Relaxed structures from a DFT study of Fe on Si's site at the C core of the basal 90° Shockley partial in SiC (P63mc)

They can include metastable forms and reference structures, such as a clean host or a free molecule. Learned potentials proposed many of the starting structures, and made any amorphous part.

The defect in the dipole's cell (C448FeSi447, net moment 4 μB), relaxed in r2SCAN:
896
Lattice="19.5527 -20.1928 -1.5565 17.7566 20.1928 1.5522 0 0 12.3107" pbc="T T T"
Si 8.981 -2.393 -0.157
C 8.898 -5.512 -0.052
C 17.577 -17.965 -0.015
Si 19.367 -17.341 -0.01
C 19.453 -15.448 -0.012
Si 15.938 -14.796 -0.011
Si 21.241 -14.821 -0.013
C 15.971 -12.906 -0.011
C 21.283 -12.919 -0.015
Si 14.206 -12.278 -0.011
Si 19.512 -12.287 -0.013
Si 24.852 -12.308 -0.022
C 14.207 -10.405 -0.011
C 19.521 -10.395 -0.011
C 24.866 -10.397 -0.015
Si 12.431 -9.796 -0.01
Si 17.743 -9.766 -0.01
Si 23.084 -9.754 -0.013
Si 28.434 -9.761 -0.017
C 12.417 -7.926 -0.012
C 17.722 -7.874 -0.009
C 23.077 -7.844 -0.01
C 28.443 -7.831 -0.01
Si 8.887 -7.357 -0.029
Si 14.174 -7.287 -0.009
Si 19.491 -7.241 -0.009
Si 24.859 -7.197 -0.009
Si 30.236 -7.206 -0.017
C 14.136 -5.41 -0.005
C 19.438 -5.351 -0.007
C 24.83 -5.285 -0.003
C 30.262 -5.289 -0.021
Si 10.651 -4.896 -0.012
Si 5.414 -4.807 -0.019
Si 15.878 -4.751 -0.004
Si 21.202 -4.706 -0.009
Si 32.082 -4.69 -0.012
Si 26.619 -4.618 0.031
C 10.66 -3.065 0.003
C 5.488 -2.921 -0.015
C 15.779 -2.859 0.003
C 21.086 -2.81 -0.011
C 32.163 -2.784 -0.017
Si 13.995 -2.257 0.007
Si 3.79 -2.235 0.012
Si 19.266 -2.198 -0.006
Si 24.641 -2.115 0.012
Si 30.375 -2.108 -0.029
C 13.784 -0.369 0.026
C 19.054 -0.312 -0.003
C 36.008 -0.304 -0.006
C 26.564 -2.684 0.092
C 4.049 -0.342 0.069
Si 5.925 0.246 0.118
Si 11.989 0.221 0.065
Si 27.168 0.537 0.372
Si 9.404 0.208 1.195
C 8.075 -3.031 1.384
Si 25.077 0.535 1.404
C 8.965 2.098 1.407
C 20.228 -17.979 1.531
Si 22.035 -17.359 1.533
C 22.117 -15.463 1.526
C 16.805 -15.433 1.527
Si 18.583 -14.808 1.526
Si 23.917 -14.847 1.518
C 13.326 -12.885 1.529
C 18.623 -12.912 1.526
C 23.953 -12.936 1.519
Si 16.857 -12.282 1.527
Si 22.178 -12.293 1.524
C 11.55 -10.415 1.529
C 16.861 -10.399 1.527
C 22.191 -10.393 1.526
C 27.54 -10.408 1.521
Si 9.775 -9.81 1.527
Si 15.086 -9.779 1.528
Si 20.409 -9.761 1.528
Si 25.761 -9.753 1.524
C 9.769 -7.947 1.517
C 15.067 -7.896 1.528
C 20.392 -7.861 1.53
C 25.763 -7.831 1.529
Si 11.534 -7.33 1.53
Si 16.827 -7.258 1.53
Si 22.168 -7.225 1.529
Si 27.55 -7.188 1.534
C 6.26 -5.454 1.519
C 11.516 -5.47 1.535
C 16.776 -5.373 1.533
C 22.12 -5.33 1.531
C 27.558 -5.268 1.546
Si 8.035 -4.878 1.465
Si 13.247 -4.791 1.532
Si 18.529 -4.726 1.532
Si 23.893 -4.675 1.533
Si 29.385 -4.656 1.532
C 2.887 -2.869 1.542
C 13.175 -2.899 1.545
C 18.415 -2.833 1.535
C 23.775 -2.781 1.536
C 29.455 -2.759 1.533
Si 6.375 -2.359 1.527
Si 11.403 -2.316 1.53
Si 16.614 -2.218 1.542
Si 21.938 -2.174 1.533
Si 33.117 -2.174 1.527
C 1.341 -0.315 1.55
C 21.691 -0.292 1.531
C 33.358 -0.281 1.5
Si 19.891 0.328 1.54
Si 35.158 0.336 1.523
Si 29.925 0.394 1.524
C 3.349 2.197 1.548
C 14.38 2.177 1.548
C 19.723 2.221 1.542
Si 5.178 2.8 1.54
Si 10.751 2.756 1.511
Si 16.152 2.821 1.545
Si 21.467 2.866 1.54
Si 31.856 2.893 1.544
C 5.246 4.7 1.532
C 10.687 4.659 1.528
C 16.067 4.712 1.542
C 21.395 4.751 1.545
C 31.92 4.778 1.543
Si 7.054 5.309 1.504
Si 12.469 5.315 1.537
Si 17.837 5.356 1.542
Si 28.425 5.457 1.549
C 7.077 7.231 1.524
C 12.443 7.226 1.539
C 17.798 7.251 1.543
C 23.118 7.284 1.548
C 28.426 7.321 1.544
Si 10.654 7.853 1.536
Si 16.013 7.87 1.542
Si 21.342 7.889 1.545
Si 26.651 7.915 1.55
C 10.658 9.772 1.54
C 16.008 9.765 1.543
C 21.33 9.767 1.543
C 26.645 9.776 1.541
Si 14.23 10.402 1.543
Si 19.56 10.398 1.544
Si 24.869 10.384 1.542
C 14.253 12.308 1.546
C 19.575 12.289 1.545
C 24.869 12.251 1.538
Si 16.042 12.93 1.546
Si 21.35 12.902 1.544
C 16.098 14.824 1.549
C 21.393 14.783 1.545
Si 17.894 15.45 1.55
Si 27.661 -2.093 1.608
C 11.153 -0.424 1.587
C 16.392 -0.332 1.557
Si 3.148 0.305 1.565
Si 14.57 0.283 1.581
C 30.082 2.287 1.559
C 24.909 2.387 1.552
Si 26.661 2.991 1.603
C 26.664 4.846 1.574
Si 23.146 5.405 1.552
C 18.005 17.347 1.555
Si 16.256 17.994 1.552
C 28.155 -0.24 1.738
C 6.744 -0.521 1.751
C 8.274 -0.522 2.463
Si 8.813 -2.354 2.908
Si 8.886 -7.341 3.05
C 8.884 -5.482 3.027
Si 24.682 -2.119 3.044
C 24.408 -0.237 3.001
C 30.819 -0.25 3.015
Si 22.552 0.36 3.049
Si 7.937 2.723 2.965
C 7.952 4.645 3.022
C 17.572 -17.964 3.065
Si 19.364 -17.34 3.067
C 19.451 -15.447 3.066
Si 15.949 -14.783 3.067
Si 21.239 -14.82 3.064
C 15.977 -12.899 3.067
C 21.282 -12.919 3.063
Si 14.208 -12.279 3.069
Si 19.511 -12.287 3.065
Si 24.854 -12.31 3.056
C 14.208 -10.407 3.068
C 19.521 -10.396 3.067
C 24.867 -10.398 3.062
Si 12.434 -9.798 3.067
Si 17.743 -9.768 3.067
Si 23.085 -9.755 3.065
Si 28.433 -9.76 3.063
C 12.422 -7.931 3.063
C 17.722 -7.875 3.069
C 23.077 -7.844 3.068
C 28.443 -7.831 3.073
Si 14.177 -7.287 3.065
Si 19.49 -7.242 3.069
Si 24.859 -7.199 3.068
Si 30.236 -7.206 3.075
C 14.139 -5.41 3.066
C 19.437 -5.352 3.071
C 24.833 -5.289 3.069
C 30.264 -5.289 3.084
Si 5.412 -4.814 3.067
Si 10.623 -4.834 3.053
Si 15.878 -4.748 3.072
Si 21.201 -4.708 3.07
Si 32.089 -4.698 3.074
Si 26.622 -4.621 3.075
C 5.495 -2.936 3.075
C 10.581 -2.938 3.058
C 15.776 -2.855 3.078
C 21.081 -2.815 3.071
C 32.183 -2.803 3.078
C 26.572 -2.688 3.079
Si 3.784 -2.246 3.08
Si 13.986 -2.25 3.085
Si 19.264 -2.199 3.075
Si 30.413 -2.112 3.07
C 13.701 -0.368 3.137
C 3.969 -0.347 3.107
C 19.044 -0.315 3.073
C 35.997 -0.302 3.074
Si 5.763 0.243 3.139
Si 0.498 0.322 3.091
Si 17.245 0.311 3.086
Si 32.562 0.36 3.052
C 6.064 2.134 3.062
C 11.661 2.119 3.082
C 17.068 2.204 3.081
C 22.352 2.247 3.082
C 32.709 2.254 3.076
C 27.525 2.376 3.149
Si 13.452 2.781 3.088
Si 18.823 2.844 3.079
Si 24.069 2.93 3.102
Si 34.483 2.87 3.076
Si 29.275 2.998 3.093
C 13.376 4.68 3.079
C 18.74 4.731 3.081
C 24.029 4.802 3.102
C 29.299 4.849 3.083
Si 9.758 5.279 3.062
Si 15.156 5.335 3.081
Si 20.499 5.375 3.083
Si 25.782 5.445 3.108
Si 31.069 5.434 3.082
C 9.758 7.208 3.073
C 15.122 7.238 3.081
C 20.463 7.264 3.083
C 25.769 7.311 3.093
Si 7.978 7.864 3.067
Si 13.333 7.86 3.081
Si 18.683 7.879 3.082
Si 23.994 7.905 3.087
Si 29.31 7.916 3.084
C 13.333 9.767 3.082
C 18.673 9.766 3.082
C 23.984 9.771 3.082
Si 11.554 10.419 3.08
Si 16.9 10.399 3.083
Si 22.213 10.393 3.082
C 11.57 12.343 3.084
C 16.921 12.298 3.085
C 22.219 12.273 3.082
Si 18.702 12.919 3.085
Si 23.993 12.871 3.076
Si 13.368 12.951 3.084
C 18.756 14.809 3.087
C 13.413 14.851 3.085
Si 20.541 15.43 3.086
Si 15.224 15.467 3.087
C 15.328 17.365 3.088
Si 18.91 17.98 3.095
Si 11.824 0.219 3.18
Si 27.874 0.564 3.444
Si 8.335 0.221 4.278
C 8.059 -3.002 4.486
Si 29.968 0.539 4.472
C 8.79 2.086 4.496
C 20.227 -17.977 4.605
Si 22.033 -17.356 4.607
C 22.117 -15.462 4.601
C 16.803 -15.435 4.606
Si 18.582 -14.809 4.606
Si 23.916 -14.845 4.593
C 13.322 -12.891 4.608
C 18.623 -12.913 4.605
C 23.952 -12.935 4.595
Si 16.857 -12.282 4.607
Si 22.177 -12.293 4.601
C 11.55 -10.413 4.605
C 16.861 -10.399 4.607
C 22.191 -10.393 4.604
C 27.539 -10.409 4.598
Si 9.774 -9.807 4.602
Si 15.086 -9.777 4.606
Si 20.41 -9.76 4.605
Si 25.761 -9.753 4.602
C 9.768 -7.943 4.59
C 15.065 -7.894 4.606
C 20.394 -7.86 4.607
C 25.762 -7.829 4.607
Si 11.533 -7.326 4.592
Si 16.826 -7.257 4.607
Si 22.171 -7.222 4.607
Si 27.545 -7.178 4.612
C 6.262 -5.456 4.601
C 11.514 -5.462 4.583
C 16.775 -5.372 4.61
C 22.127 -5.325 4.609
C 27.535 -5.244 4.625
Si 8.026 -4.863 4.559
Si 13.254 -4.802 4.605
Si 18.528 -4.727 4.611
Si 23.904 -4.668 4.607
Si 29.34 -4.605 4.609
C 2.892 -2.863 4.622
C 13.191 -2.921 4.612
C 18.413 -2.834 4.613
C 23.81 -2.766 4.599
C 29.337 -2.631 4.605
Si 11.428 -2.367 4.621
Si 6.378 -2.294 4.609
Si 16.613 -2.218 4.618
Si 21.95 -2.172 4.603
Si 33.128 -2.175 4.609
C 1.353 -0.315 4.637
C 16.403 -0.332 4.625
C 21.692 -0.292 4.58
C 33.359 -0.283 4.606
Si 14.592 0.285 4.641
Si 19.89 0.328 4.602
Si 35.157 0.337 4.616
Si 25.117 0.387 4.6
C 3.362 2.192 4.63
C 14.395 2.179 4.622
C 19.718 2.221 4.617
C 24.956 2.285 4.633
C 30.14 2.39 4.622
Si 10.681 2.683 4.596
Si 5.195 2.79 4.619
Si 16.16 2.824 4.62
Si 21.461 2.866 4.618
Si 31.89 2.935 4.618
C 10.653 4.618 4.608
C 5.252 4.693 4.61
C 16.071 4.713 4.619
C 21.392 4.752 4.622
C 31.94 4.807 4.619
Si 7.061 5.297 4.584
Si 12.451 5.295 4.615
Si 17.839 5.357 4.62
Si 23.139 5.418 4.628
Si 28.425 5.446 4.632
C 7.079 7.224 4.602
C 12.435 7.215 4.617
C 17.799 7.252 4.621
C 23.114 7.292 4.626
C 28.425 7.314 4.625
Si 10.652 7.854 4.613
Si 16.014 7.87 4.62
Si 21.34 7.892 4.623
Si 26.651 7.914 4.628
C 10.658 9.772 4.618
C 16.008 9.765 4.621
C 21.329 9.769 4.622
C 26.645 9.774 4.619
Si 14.231 10.404 4.62
Si 19.558 10.398 4.622
Si 24.87 10.386 4.619
C 14.253 12.311 4.623
C 19.573 12.288 4.623
C 24.87 12.257 4.615
Si 16.042 12.93 4.623
Si 21.349 12.9 4.621
C 16.097 14.825 4.626
C 21.391 14.781 4.623
Si 17.894 15.452 4.627
C 18.003 17.35 4.633
Si 16.252 17.995 4.63
Si 27.379 -2.064 4.674
C 6.591 -0.396 4.684
Si 3.168 0.301 4.66
Si 26.667 2.972 4.676
C 26.661 4.833 4.65
C 11.035 -0.535 4.824
C 26.891 -0.233 4.799
C 9.497 -0.549 5.477
Si 8.993 -2.37 5.937
C 17.577 -17.965 6.141
Si 19.368 -17.341 6.145
C 19.454 -15.448 6.144
Si 15.938 -14.796 6.144
Si 21.241 -14.822 6.142
C 15.97 -12.906 6.144
C 21.283 -12.92 6.141
Si 14.206 -12.277 6.144
Si 19.512 -12.287 6.143
Si 24.852 -12.308 6.134
C 14.206 -10.405 6.144
C 19.521 -10.396 6.144
C 24.866 -10.397 6.14
Si 12.431 -9.795 6.142
Si 17.743 -9.766 6.145
Si 23.084 -9.754 6.143
Si 28.434 -9.761 6.138
C 12.416 -7.924 6.136
C 17.722 -7.874 6.146
C 23.077 -7.844 6.146
C 28.443 -7.831 6.146
Si 8.886 -7.346 6.127
Si 14.174 -7.286 6.145
Si 19.491 -7.241 6.147
Si 24.859 -7.197 6.147
Si 30.236 -7.206 6.138
C 8.895 -5.492 6.1
C 14.135 -5.409 6.148
C 19.438 -5.351 6.148
C 30.262 -5.289 6.134
Si 10.653 -4.89 6.136
Si 5.417 -4.803 6.138
Si 15.877 -4.75 6.15
Si 21.202 -4.706 6.147
Si 32.082 -4.69 6.144
C 10.662 -3.06 6.136
C 5.497 -2.919 6.142
C 21.086 -2.81 6.145
C 32.163 -2.784 6.139
Si 30.375 -2.108 6.127
C 24.231 -0.261 6.104
C 36.008 -0.304 6.148
C 30.641 -0.217 6.079
Si 22.488 0.351 6.13
Si 32.495 0.37 6.124
C 11.684 2.114 6.142
Si 7.944 2.726 6.082
C 7.955 4.646 6.122
Si 9.758 5.282 6.142
Si 7.978 7.864 6.145
C 24.83 -5.285 6.152
Si 26.619 -4.618 6.186
C 15.777 -2.859 6.156
C 26.564 -2.684 6.247
Si 13.991 -2.257 6.159
Si 3.79 -2.235 6.166
Si 19.266 -2.198 6.151
Si 24.641 -2.115 6.168
C 13.78 -0.37 6.185
C 4.037 -0.34 6.216
C 19.054 -0.312 6.153
Si 11.985 0.219 6.228
Si 0.494 0.324 6.165
Si 17.239 0.31 6.166
C 6.088 2.152 6.174
C 17.066 2.203 6.162
C 22.344 2.247 6.152
C 32.697 2.255 6.155
C 27.513 2.353 6.228
Si 13.463 2.791 6.152
Si 18.823 2.841 6.159
Si 24.064 2.935 6.155
Si 29.267 2.946 6.176
Si 34.479 2.867 6.157
C 13.38 4.685 6.154
C 18.74 4.729 6.16
C 24.026 4.803 6.16
C 29.292 4.819 6.169
Si 15.159 5.337 6.156
Si 20.5 5.374 6.161
Si 25.781 5.443 6.182
Si 31.062 5.424 6.16
C 9.758 7.21 6.15
C 15.123 7.239 6.158
C 20.463 7.264 6.162
C 25.769 7.31 6.169
Si 13.334 7.859 6.155
Si 18.683 7.879 6.161
Si 23.994 7.905 6.165
Si 29.31 7.918 6.161
C 13.334 9.764 6.158
C 18.673 9.767 6.161
C 23.985 9.773 6.16
Si 11.556 10.414 6.158
Si 16.9 10.4 6.161
Si 22.213 10.393 6.16
C 11.576 12.331 6.162
C 16.921 12.298 6.162
C 22.22 12.273 6.159
Si 13.371 12.948 6.164
Si 18.703 12.92 6.162
Si 23.995 12.87 6.155
C 13.419 14.847 6.167
C 18.757 14.81 6.165
Si 20.543 15.432 6.165
Si 15.226 15.466 6.166
C 15.335 17.364 6.169
Si 18.913 17.981 6.174
Si 5.896 0.261 6.257
Si 27.168 0.537 6.527
Si 9.393 0.199 7.31
C 8.092 -2.962 7.461
Si 8.058 -4.842 7.626
Si 25.077 0.535 7.56
C 8.963 2.097 7.561
C 20.228 -17.979 7.687
Si 22.036 -17.36 7.689
C 22.117 -15.464 7.682
C 16.805 -15.433 7.682
Si 18.583 -14.808 7.681
Si 23.917 -14.847 7.675
C 13.326 -12.884 7.684
C 18.623 -12.912 7.681
C 23.953 -12.937 7.675
Si 16.856 -12.282 7.682
Si 22.178 -12.294 7.679
C 11.55 -10.413 7.683
C 16.861 -10.399 7.683
C 22.191 -10.393 7.681
C 27.54 -10.408 7.677
Si 9.773 -9.808 7.681
Si 15.085 -9.779 7.683
Si 20.409 -9.761 7.683
Si 25.761 -9.754 7.679
C 9.767 -7.943 7.67
C 15.065 -7.896 7.683
C 20.392 -7.862 7.685
C 25.763 -7.831 7.684
Si 11.535 -7.335 7.68
Si 16.826 -7.258 7.685
Si 22.168 -7.225 7.685
Si 27.55 -7.188 7.689
C 11.517 -5.48 7.68
C 6.278 -5.431 7.675
C 16.775 -5.372 7.688
C 22.12 -5.33 7.687
C 27.558 -5.268 7.702
Si 13.245 -4.792 7.686
Si 18.528 -4.726 7.688
Si 23.893 -4.675 7.689
Si 29.385 -4.656 7.688
C 2.891 -2.866 7.698
C 13.17 -2.9 7.693
C 18.413 -2.833 7.69
C 23.775 -2.781 7.691
C 29.455 -2.759 7.688
Si 6.376 -2.322 7.686
Si 11.382 -2.335 7.687
Si 16.61 -2.218 7.698
Si 21.938 -2.174 7.688
Si 33.117 -2.174 7.682
C 1.338 -0.315 7.704
C 16.39 -0.332 7.714
C 21.691 -0.292 7.686
C 33.359 -0.281 7.656
Si 3.141 0.306 7.719
Si 14.568 0.281 7.739
Si 19.892 0.329 7.696
Si 35.159 0.336 7.679
Si 29.925 0.394 7.68
C 3.348 2.197 7.703
C 14.38 2.175 7.704
C 19.723 2.221 7.697
C 30.082 2.287 7.714
C 24.909 2.387 7.707
Si 5.174 2.804 7.694
Si 10.75 2.754 7.669
Si 16.152 2.82 7.7
Si 21.467 2.866 7.695
Si 31.856 2.893 7.699
C 5.245 4.702 7.687
C 10.685 4.657 7.684
C 16.066 4.711 7.697
C 21.395 4.751 7.701
C 26.664 4.846 7.73
C 31.92 4.779 7.699
Si 7.054 5.309 7.661
Si 12.468 5.314 7.693
Si 17.837 5.356 7.698
Si 23.146 5.405 7.707
Si 28.425 5.457 7.704
C 7.077 7.231 7.68
C 12.443 7.225 7.695
C 17.798 7.251 7.699
C 23.118 7.285 7.704
C 28.425 7.321 7.699
Si 10.654 7.853 7.691
Si 16.013 7.87 7.698
Si 21.342 7.89 7.701
Si 26.65 7.916 7.705
C 10.658 9.772 7.696
C 16.008 9.765 7.699
C 21.331 9.769 7.7
C 26.644 9.777 7.696
Si 14.23 10.402 7.699
Si 19.56 10.399 7.7
Si 24.869 10.388 7.698
C 14.253 12.308 7.702
C 19.576 12.29 7.701
C 24.87 12.257 7.693
Si 16.042 12.93 7.702
Si 21.352 12.904 7.699
C 16.098 14.824 7.705
C 21.397 14.786 7.701
Si 17.894 15.451 7.705
C 18.006 17.347 7.711
Si 16.256 17.994 7.707
Si 27.661 -2.093 7.763
C 11.127 -0.438 7.752
Si 26.661 2.991 7.758
C 6.678 -0.475 7.881
C 28.154 -0.24 7.893
C 8.148 -0.473 8.509
Fe 8.849 -2.27 9.082
Si 7.933 2.717 9.122
C 17.573 -17.965 9.22
Si 19.364 -17.34 9.223
C 19.451 -15.447 9.221
Si 15.949 -14.783 9.222
Si 21.239 -14.821 9.22
C 15.977 -12.899 9.222
C 21.282 -12.919 9.218
Si 14.209 -12.279 9.224
Si 19.51 -12.287 9.221
Si 24.854 -12.31 9.212
C 14.208 -10.407 9.223
C 19.521 -10.396 9.222
C 24.867 -10.398 9.218
Si 12.434 -9.799 9.221
Si 17.742 -9.767 9.223
Si 23.085 -9.755 9.22
Si 28.433 -9.76 9.218
C 12.421 -7.933 9.217
C 17.721 -7.875 9.224
C 23.077 -7.844 9.223
C 28.443 -7.831 9.229
Si 8.885 -7.338 9.204
Si 14.175 -7.287 9.22
Si 19.49 -7.242 9.224
Si 24.859 -7.199 9.223
Si 30.236 -7.206 9.23
C 8.888 -5.474 9.184
C 14.136 -5.41 9.222
C 19.436 -5.352 9.226
C 24.833 -5.289 9.224
C 30.264 -5.289 9.239
Si 10.642 -4.861 9.214
Si 5.421 -4.805 9.224
Si 15.875 -4.748 9.227
Si 21.2 -4.708 9.226
Si 32.089 -4.697 9.23
Si 26.622 -4.621 9.231
C 10.648 -3.018 9.224
C 5.508 -2.926 9.23
C 15.77 -2.855 9.233
C 21.08 -2.815 9.226
C 32.183 -2.803 9.234
C 26.572 -2.688 9.234
Si 13.976 -2.254 9.241
Si 3.788 -2.243 9.238
Si 19.263 -2.199 9.23
Si 24.682 -2.119 9.2
Si 30.413 -2.112 9.225
C 19.044 -0.315 9.228
C 35.998 -0.302 9.23
C 24.408 -0.237 9.157
C 30.819 -0.25 9.17
Si 0.499 0.322 9.248
Si 17.245 0.31 9.241
Si 22.552 0.361 9.205
Si 32.562 0.36 9.207
C 6.058 2.141 9.22
C 11.659 2.113 9.238
C 17.069 2.204 9.237
C 22.352 2.247 9.237
C 32.709 2.254 9.232
Si 13.45 2.779 9.243
Si 18.823 2.844 9.234
Si 34.484 2.87 9.231
Si 29.275 2.998 9.249
C 7.951 4.64 9.178
C 13.375 4.678 9.234
C 18.74 4.731 9.236
C 29.299 4.85 9.239
Si 9.756 5.277 9.218
Si 15.155 5.334 9.237
Si 20.499 5.375 9.238
Si 31.069 5.435 9.237
C 9.757 7.207 9.229
C 15.121 7.238 9.237
C 20.463 7.264 9.239
C 25.769 7.311 9.248
Si 7.978 7.864 9.223
Si 13.333 7.859 9.236
Si 18.683 7.88 9.237
Si 23.994 7.906 9.242
Si 29.31 7.917 9.239
C 13.332 9.766 9.238
C 18.674 9.767 9.238
C 23.985 9.773 9.237
Si 11.554 10.418 9.236
Si 16.9 10.4 9.238
Si 22.216 10.397 9.238
C 11.57 12.343 9.24
C 16.922 12.298 9.24
C 22.226 12.281 9.237
Si 18.703 12.92 9.24
Si 24.002 12.883 9.232
Si 13.368 12.951 9.239
C 18.758 14.81 9.243
C 13.413 14.851 9.24
Si 20.544 15.431 9.242
Si 15.224 15.467 9.243
C 15.329 17.365 9.244
C 13.692 -0.371 9.293
C 3.953 -0.344 9.265
Si 11.811 0.21 9.341
Si 5.732 0.257 9.301
C 27.525 2.376 9.304
Si 24.069 2.93 9.257
C 24.029 4.802 9.257
Si 25.781 5.445 9.263
Si 18.912 17.981 9.25
Si 27.874 0.564 9.6
Si 8.314 0.197 10.436
Si 29.969 0.539 10.628
C 8.791 2.071 10.647
Si 23.916 -14.846 10.75
C 9.768 -7.947 10.743
Si 8.034 -4.86 10.727
C 8.054 -3.017 10.733
C 21.692 -0.292 10.735
Si 10.681 2.679 10.749
Si 7.061 5.295 10.74
C 20.227 -17.977 10.761
Si 22.033 -17.356 10.764
C 22.117 -15.461 10.757
C 16.803 -15.435 10.761
Si 18.582 -14.809 10.761
C 13.323 -12.891 10.763
C 18.623 -12.913 10.76
C 23.952 -12.935 10.75
Si 16.857 -12.282 10.762
Si 22.177 -12.293 10.756
C 11.551 -10.413 10.761
C 16.861 -10.399 10.762
C 22.191 -10.393 10.759
C 27.539 -10.409 10.754
Si 9.774 -9.81 10.756
Si 15.085 -9.777 10.762
Si 20.409 -9.76 10.761
Si 25.761 -9.753 10.757
C 15.064 -7.894 10.761
C 20.394 -7.86 10.762
C 25.762 -7.829 10.762
Si 11.534 -7.335 10.753
Si 16.825 -7.257 10.763
Si 22.171 -7.222 10.762
Si 27.545 -7.178 10.768
C 6.265 -5.457 10.755
C 11.519 -5.479 10.752
C 16.774 -5.372 10.765
C 22.126 -5.325 10.764
C 27.535 -5.244 10.781
Si 13.253 -4.805 10.764
Si 18.527 -4.727 10.766
Si 23.904 -4.668 10.762
Si 29.34 -4.605 10.764
C 2.893 -2.863 10.777
C 13.192 -2.924 10.777
C 18.412 -2.834 10.768
C 23.809 -2.765 10.754
C 29.337 -2.631 10.761
Si 11.418 -2.387 10.788
Si 6.393 -2.293 10.767
Si 16.611 -2.219 10.772
Si 21.95 -2.172 10.758
Si 33.128 -2.175 10.764
Si 27.379 -2.064 10.829
C 6.576 -0.397 10.832
C 1.353 -0.316 10.797
C 16.403 -0.333 10.778
C 33.359 -0.283 10.762
Si 3.168 0.301 10.823
Si 14.592 0.283 10.793
Si 19.89 0.328 10.757
Si 35.157 0.337 10.772
Si 25.117 0.387 10.756
C 3.362 2.192 10.788
C 14.396 2.177 10.776
C 19.718 2.221 10.772
C 24.956 2.285 10.788
C 30.14 2.39 10.777
Si 5.196 2.789 10.781
Si 16.16 2.823 10.775
Si 21.461 2.866 10.773
Si 31.89 2.936 10.773
Si 26.667 2.973 10.832
C 10.652 4.615 10.762
C 5.252 4.692 10.769
C 16.071 4.713 10.774
C 21.392 4.752 10.777
C 26.661 4.833 10.805
C 31.94 4.807 10.774
Si 12.45 5.293 10.77
Si 17.839 5.357 10.775
Si 23.139 5.418 10.783
Si 28.425 5.446 10.787
C 7.079 7.223 10.757
C 12.435 7.214 10.772
C 17.799 7.252 10.776
C 23.115 7.292 10.781
C 28.425 7.314 10.78
Si 10.652 7.854 10.768
Si 16.014 7.87 10.775
Si 21.34 7.893 10.777
Si 26.651 7.914 10.783
C 10.658 9.772 10.773
C 16.008 9.765 10.776
C 21.33 9.771 10.776
C 26.644 9.774 10.773
Si 14.231 10.404 10.775
Si 19.56 10.4 10.777
Si 24.87 10.388 10.774
C 14.253 12.311 10.778
C 19.576 12.29 10.778
C 24.87 12.258 10.77
Si 16.043 12.931 10.779
Si 21.352 12.904 10.777
C 16.098 14.825 10.781
C 21.398 14.786 10.778
Si 17.894 15.452 10.782
C 18.004 17.35 10.788
Si 16.253 17.995 10.785
C 11.02 -0.549 10.987
C 26.891 -0.233 10.955
C 9.481 -0.559 11.658
C 30.641 -0.217 12.235
Si 7.949 2.719 12.24
C 24.231 -0.261 12.259
Si 0.494 0.324 12.323
Si 17.24 0.31 12.32
Si 22.487 0.351 12.285
Si 32.495 0.37 12.28
C 6.094 2.143 12.335
C 11.686 2.115 12.292
C 17.066 2.203 12.317
C 22.344 2.247 12.307
C 32.697 2.256 12.31
Si 13.463 2.791 12.306
Si 18.823 2.841 12.314
Si 24.063 2.935 12.311
Si 29.267 2.946 12.331
Si 34.479 2.867 12.313
C 7.956 4.643 12.275
C 13.38 4.686 12.309
C 18.74 4.729 12.315
C 24.026 4.804 12.315
C 29.292 4.819 12.325
Si 9.758 5.281 12.297
Si 15.159 5.337 12.311
Si 20.5 5.374 12.316
Si 25.781 5.443 12.337
Si 31.062 5.423 12.315
C 9.758 7.209 12.305
C 15.123 7.239 12.313
C 20.463 7.264 12.316
C 25.769 7.31 12.324
Si 7.978 7.863 12.299
Si 13.334 7.858 12.31
Si 18.683 7.879 12.315
Si 23.994 7.905 12.319
Si 29.31 7.918 12.316
C 13.334 9.764 12.312
C 18.674 9.767 12.315
C 23.985 9.772 12.314
Si 11.556 10.414 12.313
Si 16.9 10.4 12.315
Si 22.213 10.393 12.315
C 11.576 12.331 12.317
C 16.921 12.299 12.317
C 22.221 12.273 12.315
Si 13.371 12.948 12.319
Si 18.703 12.92 12.317
Si 23.995 12.871 12.311
C 13.419 14.847 12.322
C 18.757 14.811 12.319
Si 20.544 15.433 12.32
Si 15.227 15.466 12.321
C 15.335 17.364 12.324
Si 18.913 17.981 12.33
C 27.513 2.353 12.383
